Formula; Case; Method; Position of the reacted slab's lowest empty electronic state relative to E_vac after release of any product gas [eV]
(101)-oriented alpha-cristobalite SiO2 with a silanol number of 4.9 OH/nm2 (all single silanols); reaction O-H* + B(OiPr)3 → O-B(OiPr)2* + iPrOH (first ligand exchange), in-plane supercell area of 1.63 nm²; HSE06-D3(BJ)//r2SCAN+rVV10; -1.05